Computed values

r2SCAN+rVV10 run on Rb2CaYbSb2 [P-4m2] finished: ΔE_f = -0.95 eV atom⁻¹
r²SCAN run on Ti2FePdPt2Al2 [P-4m2] finished: plasma frequency ω_p = 3.31 eV, r.m.s. Fermi speed = 3.49 ×10⁵ m/s, figure of merit ρ_0λ = 16.6 ×10⁻¹⁶ Ω m², minimum plasma energy ħω_p = 3.24 eV, highest plasma frequency ω_p in any direction = 3.43 eV, electrical resistivity times electron mean free path (ρ·λ) for transport along the best axis = 15.2 ×10⁻¹⁶ Ω m²
r²SCAN run on AgIrF5 [C2/c] finished: nearest-neighbour bond length d(Ir–F) = 1.92 Å, nearest-neighbour bond length d(Ag–F) = 2.32 Å
r2SCAN+rVV10 run on Ba4Ag4Si2Te9 [Pbam] finished: electron effective mass along [010] = 0.25 m0, m_e*[001] = 0.32 m0, effective electron mass in the a direction = 1.7 m0
r²SCAN run on RhPd2Ag2O6 [C2/m] finished: average volume of silver atoms by Bader partitioning = 23.7 Å³, average volume of palladium atoms by Bader partitioning = 11.9 Å³, average volume of rhodium atoms by Bader partitioning = 11.8 Å³, average volume of oxygen atoms by Bader partitioning = 11.7 Å³
r2SCAN+U+rVV10 run on MoTl2CsCl8 [P2/m] finished: nearest-neighbour bond length d(Mo–Cl) = 2.42 Å, nearest-neighbour bond length d(Tl–Cl) = 2.85 Å, nearest-neighbour bond length d(Cs–Cl) = 3.37 Å
r2SCAN+U run on Sr2Cu(PO4)2 [C2/m] finished: average volume of strontium atoms by Bader partitioning = 17.1 Å³, average volume of copper atoms by Bader partitioning = 13.3 Å³, average volume of phosphorus atoms by Bader partitioning = 2.8 Å³, average volume of oxygen atoms by Bader partitioning = 15.8 Å³
r2SCAN+rVV10 run on C20H26CoF8N4O10 [P-1] finished: V_zz(Co) = -10.4 ×10²¹ V/m², Co-site field-gradient asymmetry parameter = 0.77, unsigned quadrupole coupling constant (QCC) of Co = 106 MHz, highest pure quadrupole resonance frequency of cobalt = 21.3 MHz
r²SCAN run on GaAg3Sr3 [C2/m] finished: V_zz(Ga) = 5.38 ×10²¹ V/m², Ga-site field-gradient asymmetry parameter = 0.09, unsigned quadrupole coupling constant (QCC) of Ga = 22.2 MHz, highest pure quadrupole resonance frequency of gallium = 11.1 MHz
r2SCAN+rVV10 run on C3H9SBr [P21/m] finished: occupation n_2p per C atom = 3.4, occupation n_1s per H atom = 0.6, hydrogen 1s band centre (filled states only, valence band top at zero) = -5.37 eV, occupation n_3p per S atom = 3.6, occupation n_4p per Br atom = 5.8, bromine 4p band centre (filled states only, valence band top at zero) = -0.19 eV
r²SCAN run on SnGaPd2Ba [P4/nmm] finished: nearest-neighbour bond length d(Pd–Ga) = 2.60 Å, nearest-neighbour bond length d(Pd–Sn) = 2.69 Å, nearest-neighbour bond length d(Ba–Ga) = 3.48 Å
r²SCAN run on AlPtSi [F-43m] (remark: metallic, and in good metals electrons carry most of the heat) finished: ratio of bulk modulus to shear modulus = 3.80, longitudinal wave speed c_L = 5.13 km s⁻¹, transverse elastic wave velocity v_t = 2.26 km s⁻¹, mean sound velocity v_m = 2.55 km s⁻¹, T_Debye = 300 K, minimal lattice thermal conductivity (k_min) = 0.84 W/m-K
r²SCAN run on Pt2Fr3O4 [Cmcm] finished: nearest-neighbour bond length d(Pt–O) = 2.01 Å, nearest-neighbour bond length d(Fr–O) = 3.00 Å
r²SCAN run on Nb3As [P42/n] finished: average volume of niobium atoms by Bader partitioning = 16.7 Å³, average volume of arsenic atoms by Bader partitioning = 19.4 Å³
r²SCAN run on Zn2AuRu [P4/mmm] finished: plasma frequency ω_p = 5.09 eV, r.m.s. Fermi speed = 5.02 ×10⁵ m/s, figure of merit ρ_0λ = 10.9 ×10⁻¹⁶ Ω m², minimum plasma energy ħω_p = 4.87 eV, highest plasma frequency ω_p in any direction = 5.20 eV, electrical resistivity times electron mean free path (ρ·λ) for transport along the best axis = 10.0 ×10⁻¹⁶ Ω m²
r²SCAN run on CaNiNb2N4 [Cmcm] finished: saturation magnetic polarisation J_s = 0.016 T, spin polarisation at the Fermi level = 6 %
r2SCAN+rVV10 run on La4Te3S [Cmmm] finished: C_abs/V of a small sphere in water (400–700 nm) = 19 μm²/μm³, C_abs/V of a small sphere in water (700–1350 nm) = 18 μm²/μm³
r²SCAN run on CaNiGe2 [Immm] finished: occupation n_3d per Ni atom = 8.9, centre of gravity of the occupied Ni 3d states with respect to the Fermi energy = -2.09 eV, occupation n_4s per Ge atom = 1.6, centre of gravity of the occupied Ge 4s states with respect to the Fermi energy = -8.56 eV, occupation n_4p per Ge atom = 3.1, centre of gravity of the occupied Ge 4p states with respect to the Fermi energy = -2.97 eV
r²SCAN run on Ga4Hf2Y [I4/mmm] finished: interband imaginary permittivity ε″ at 3 eV = 14, interband imaginary permittivity ε″ at 5 eV = 9.3
r2SCAN+rVV10 run on AlInMnSe4 [I-4] finished: mean combined spin moment of each Mn atom and the polarization it induces = 5 μB
r2SCAN+rVV10 run on C5H9LiO2 [P21/c] finished: band gap pressure coefficient = 29.0 meV/GPa, computed ∂E_g/∂(ln V) = -0.36 eV, computed a_V (lowest direct gap) = -0.36 eV, bulk modulus (K) = 12.6 GPa
r²SCAN run on AlZn3Ir2Ca2 [Cm] finished: plasma frequency ω_p = 3.75 eV, r.m.s. Fermi speed = 4.89 ×10⁵ m/s, figure of merit ρ_0λ = 19.5 ×10⁻¹⁶ Ω m², minimum plasma energy ħω_p = 2.48 eV, highest plasma frequency ω_p in any direction = 4.36 eV, electrical resistivity times electron mean free path (ρ·λ) for transport along the best axis = 15.7 ×10⁻¹⁶ Ω m²
r²SCAN run on V4GaAl3 [C2/m] finished: average volume of vanadium atoms by Bader partitioning = 13.2 Å³, average volume of gallium atoms by Bader partitioning = 19.0 Å³, average volume of aluminum atoms by Bader partitioning = 14.5 Å³
r²SCAN run on Pt2Mg [I41/amd] finished: interband imaginary permittivity ε″ at 3 eV = 13, interband imaginary permittivity ε″ at 5 eV = 5.8
r2SCAN+rVV10 run on CH5N3 [P212121] finished: CBM effective mass = 0.97 m0
r²SCAN run on Zn5ZrSc2 [Amm2] finished: V_zz(Zr) = 4.79 ×10²¹ V/m², Zr-site field-gradient asymmetry parameter = 0.70, unsigned quadrupole coupling constant (QCC) of Zr = 20.4 MHz, highest pure quadrupole resonance frequency of zirconium = 5.67 MHz
r²SCAN run on CoGdGe [Pnma] finished: Gd 5d PDOS at E_F (states/eV/Gd atom) = 0.33, Gd 4f PDOS at E_F (states/eV/Gd atom) = 0.023, Co 3d PDOS at E_F (states/eV/Co atom) = 0.74, Ge 4s PDOS at E_F (states/eV/Ge atom) = 0.018, Ge 4p PDOS at E_F (states/eV/Ge atom) = 0.23
r²SCAN run on CsOH·2H2O [Pca21] finished: elastic constant C11 = 36.5 GPa, elastic constant C12 = 18.3 GPa, elastic constant C13 = 18.7 GPa, elastic constant C22 = 30.6 GPa, elastic constant C23 = 13.9 GPa, elastic constant C33 = 30.9 GPa
r²SCAN run on Sr6N3Cl2F [P-3m1] finished: effective mass of holes in the a–b plane = 8.5 m0
r2SCAN+rVV10 run on Ta3Te4Se2 [C2/m] finished: bandgap calculated with spin–orbit coupling (SOC) = 0.00 eV
r²SCAN run on GaNi2LaN [Cmcm] finished: occupation n_5d per La atom = 1.9, centre of gravity of the occupied La 5d states with respect to the Fermi energy = -2.83 eV, occupation n_4f per La atom = 0.2, centre of gravity of the occupied La 4f states with respect to the Fermi energy = -2.00 eV, occupation n_3d per Ni atom = 8.7, centre of gravity of the occupied Ni 3d states with respect to the Fermi energy = -1.85 eV
r2SCAN+rVV10 run on Sr8PN2 [C2/m] finished: net magnetization = 0.08 μB/atom